First-principles data

compound & symmetry & case & functional & remark & result \\
\hline
α-cristobalite SiO2(101) with 4.9 single silanols per nm² & - & band of the O-H stretch of weakly hydrogen-bonded OH bonded to Si (one mode per cell) at the reacting site before the step O-H* + Hf(MeCp)2Me(OMe) → O-Hf(MeCp)2(OMe)* + CH4, 1.6 nm² cell & PBEsol & not checked against measurements & infrared band strength per cell for out-of-plane polarisation 15 km/mol \\
baddeleyite-type hafnia & - & B in an interstitial position & r2SCAN & - & B–O nearest-neighbour bond length for charge -1 1.41 angstrom \\
single Mo atom on freestanding pristine monolayer 1H-TaS2 & - & at the site of strongest binding & rev-vdW-DF2 & - & Hirshfeld spin population of Mo, N↑ − N↓ 0.00 Bohr magnetons; net spin moment 0 Bohr magnetons \\
pair of neutral C and Sn atoms in vacuum & - & head-on approach along the lowest potential curve found, at the stated c.m. energy & scalar-relativistic r2SCAN & not checked against measurements & turning-point distance for a collision energy of 1000 eV 0.4253 angstrom; turning-point distance for a collision energy of 3000 eV 0.2712 angstrom \\
β-Si3N4(10-10) slab, initially clean, following replacement of nitrogen by chlorine (3.0 N nm⁻², 3 Cl for each) & - & reaction N(surface) + 3 HCl(g) → 3 Cl(surface) + NH3(g), 1.32 nm² surface cell & RPA@PBEsol//r2SCAN+rVV10 & not checked against measurements; a rebuilt layer, which a real surface needn't reach; this coverage is unstable against its neighbours, or a lower structure was missed & integral reaction energy at this coverage, averaged from zero coverage -3.74 eV \\
molybdenum disilicide & I4/mmm, no. 139 & Ta in solid solution, element-rich limits at μ_i = μ_i(pure element) or where a vacancy formation energy reaches zero, other compounds neglected & optB86b-vdW on r2SCAN geometries & the same calculation in r2SCAN missed its lab check; may not be converged with the cell's size; this route is in doubt & Mo-rich equilibrium activation enthalpy of diffusion via V_Mo, with its most stable site as the zero of energy 9.59 eV; Q (V_Mo mechanism, equilibrium, Si-rich, from the most stable site) 8.21 eV \\
added Ir atom in a-HfSiO4 & - & charge q = +2, E_F − E_VBM = E_g/2, mean of the per-cell minimum-energy sites & r2SCAN & not checked against measurements; a learned potential made the glass & formation energy in the Ir-rich limit (bulk Ir reference) 4.27 eV; solution energy relative to a free Ir atom -2.83 eV \\
clean copper (111) surface & - & reaction thiophene → C4H3S* + H* (by C-H scission), surface cell area 0.88 nm², p = 10 Pa & transition-state theory on rev-vdW-DF2//r2SCAN+rVV10 & this method missed its lab check on sticking probabilities & Arrhenius activation energy at 250 °C, relative to the adsorbed state 1.19 eV; common logarithm of the forward reaction rate coefficient (per second, from the adsorbed state) at 250 °C 1.2; log10 of the back-reaction rate constant in s⁻¹ at 250 °C 5.0; log10 of the probability of reaction per gas-surface collision at 250 °C -10.0 \\
the reaction TiNBr3* → TiBr3* + N* on N/Ti-terminated TiN(100) & - & - & r2SCAN+rVV10//rev-vdW-DF2 & the same calculation in rev-vdW-DF2 missed its lab check; the saddle has no imaginary mode on a rigid slab & activation barrier relative to the adsorbed reactant 2.72 eV \\
monoclinic (P21/c) HfO2 with Ga on 12.5% of the cation sites and Ta on 12.5% of the cation sites & - & stress-free, one quasi-random Hf24Ga4Ta4O64 cell & PBEsol & not checked against measurements & tr(ε_∞)/3 5.08 \\
O-deficient monoclinic ZrO2 (P21/c) with 1.56% of O sites vacant and uncompensated & - & variable-cell relaxation to zero stress, Zr32O63 supercell & r2SCAN & not checked against measurements & pseudocubic short-axis length 5.153 angstrom; intermediate pseudocubic lattice parameter 5.227 angstrom; longest pseudocubic lattice parameter 5.322 angstrom \\
hexagonal wurtzite AlN & - & (0001) film, +1% epitaxial strain & r2SCAN & not checked against measurements & a-axis lattice constant 3.138 angstrom; c-axis lattice parameter 4.951 angstrom \\